{"compound": "amorphous SiO2 with 4.1 OH per 100 Å² of surface", "system": "MoCl5 adsorbed on a full inhibitor layer of tris(dimethylamino)(methyl)silane (bound by SiMe(NMe2)3 + H* → SiC5H15N2* + C2H7N; 1.4 per nm²), less one molecule per cell,, in-plane cell area 1.45 nm², pressure of the gas 10 Pa", "method": "transition-state theory on HSE06-D3(BJ)//r²SCAN+rVV10", "remark": "not checked against measurements; one patch of a glass that a learned potential made; the slab has a lower form; with estimated vibrations", "log10 θeq of the intact molecule at 400 °C, neglecting reactions": -4.7}